Computed values

[HSE06 hybrid DFT] sodium gadolinium selenide (NaGdSe2) in R-3m: net magnetic moment μ = 1.75 μB per atom
[HSE06 hybrid DFT] Fe-Co-Pt-Ni compound Fe4CoPt2Ni in P4mm, (110) surface plane, d_slab = 9.4 Å: net magnetic moment μ = 2.10 μB per atom